Simulation summary

formula  space group  theory  volume per atom [Å3/atom]
CsPbInSe<sub>3</sub>  Cmcm  r2SCAN+rVV10  34.0
Dy<sub>6</sub>TeO<sub>12</sub>  R-3  DFT (r2SCAN)  13.5
Na<sub>2</sub>BiPuO<sub>6</sub>  R3  DFT (r2SCAN)  14.3
YUF<sub>6</sub>  Fm-3m  r2SCAN+U  22.9